DFT results

VLi3O4 in I-42m by r2SCAN+rVV10 -> bulk elastic modulus 73 GPa
OsY2O6 in P4_2/mnm by DFT-r2SCAN -> bulk elastic modulus 168 GPa
Tc2TiSi in Fm-3m by DFT-r2SCAN -> bulk elastic modulus 245 GPa
BeCl2 in R3m by r2SCAN+rVV10 -> bulk elastic modulus 30 GPa
chalcopyrite BeSiN2 by DFT-r2SCAN -> bulk elastic modulus 238 GPa
Sr3TeSe2 in P-3m1 by r2SCAN+rVV10 -> bulk elastic modulus 43 GPa
Sc3SbTe in Pnma by DFT-PBEsol -> bulk elastic modulus 75 GPa
Co2O3 in C2/m by r2SCAN+U -> bulk elastic modulus 145 GPa
Pt2LaSr in Amm2 by DFT-r2SCAN -> bulk elastic modulus 69 GPa
Sn4Ca12NaSbTe18 in P4mm by DFT-r2SCAN -> bulk elastic modulus 38 GPa
TcSn2Zr12SiO32 in Fmm2 by DFT-r2SCAN -> bulk elastic modulus 206 GPa
InCdCuAgS4 in I-4 by DFT-r2SCAN -> bulk elastic modulus 66 GPa
Nb5N6 in C2/m by DFT-r2SCAN -> bulk elastic modulus 287 GPa
Al16Sb19 in R3 by r2SCAN+rVV10 -> bulk elastic modulus 50 GPa
CuGeO3 in P2_1/c by r2SCAN+U -> bulk elastic modulus 181 GPa [experimental value: CuGeO3 (orthorhombic, Pmma): bulk modulus 39.5 GPa (hydrostatic pressure medium, high-pressure X-ray diffraction)]
Be2Ta3N4 in P63/mmc by DFT-r2SCAN -> bulk elastic modulus 304 GPa